Computed values

| crystal | symmetry | theory | min. optical phonon freq. at Γ (imag. as negative) [cm-1] |
|---|---|---|---|
| Li3InGa | R3m | GGA-PBEsol | 111.6 |